DFT results

crystal, symmetry, case, method, remark, result
Ni5Te8, P-3m1, "iodine replacing tellurium (3-fold site), dopant: I, 12.5%", PBE, doubtful, mean dopant-site bond length (CN = 3) 2.718 angstrom
pyrite iridium(IV) oxide, -, "phosphorus replacing oxygen, dopant: P, 12.5%", r2SCAN, doubtful, mean dopant-site bond length (CN = 3) 1.989 angstrom
Cs2Tl2Cl3F3, R3m, "silicon replacing thallium (site 1 of 2), on 1 of 6 sublattice sites", PBE, -, mean dopant-site bond length (CN = 3) 2.142 angstrom; relative variation of the volume per atom 3.499 %
sylvanite (AuAgTe4), -, "sulfur replacing tellurium (3-fold site), on 1 of 16 sublattice sites", PBEsol, -, mean dopant-site bond length (CN = 3) 2.501 angstrom
Ge4S2SeTe, Pm, "Ga substituting for Ge (next to 2 S and 1 Se), 25% Ga", r²SCAN+rVV10, -, mean dopant-site bond length (CN = 3) 2.508 angstrom; relative variation of the volume per atom -2.846 %